Mg3CTe in Pm-3m was studied in DFT (PBEsol) (remark: without LO-TO splitting), where its ω_max(Γ) equals 518 cm-1.
Within PET-OMat-S (machine-learned potential), cubic WO3 (+0.75% biaxial strain in the (001) plane) (remark: without LO-TO splitting) is found to have an ω_max(Γ) of 615 cm-1.
In6PAs5 in P3m1, trigonal (+1.2% biaxial strain in the (0001) plane) was studied in GFN1-xTB (tight binding) (remark: without LO-TO splitting), where its ω_max(Γ) equals 333 cm-1.
NaSnSb in P4/nmm, tetragonal was studied in DFT (PBE) (remark: doubtful; without LO-TO splitting), where its ω_max(Γ) equals 182 cm-1.
Within DFT (PBEsol), BaSrTi2O6 in P4mm, tetragonal (-1.5% biaxial strain in the (001) plane) (remark: without LO-TO splitting) is found to have an ω_max(Γ) of 760 cm-1.
Within r2SCAN meta-GGA, ordered ZnS0.5Se0.5 in P3m1, trigonal (remark: without LO-TO splitting) is found to have an ω_max(Γ) of 301 cm-1.
Within DFT (PBE), a nanosheet of ReSSe (remark: without LO-TO splitting) is found to have an ω_max(Γ) of 365 cm-1.
hcp Co in P63/mmc (-0.8% biaxial strain in the (0001) plane) was studied in PET-OMat-S (machine-learned potential) (remark: without LO-TO splitting), where its ω_max(Γ) equals 265 cm-1.